Simulation summary

With HSE06, as a correction to r2SCAN+rVV10, we obtain for the Sn2PdCdO7(101) surface (space group Cmcm, orthorhombic) (remark: the crystal distorts in a learned potential) an IP_HSE06 of 7.98 eV and a depth of the HSE06 conduction band edge below the vacuum level at the most stable surface of 5.35 eV.

Calculations on the (001) surface of TaNbS6 (space group P-1) (against: TiO2) with HSE06, with the vacuum from r2SCAN+rVV10 yield an IP_HSE06 of 5.25 eV and a HSE06 electron affinity of 4.23 eV.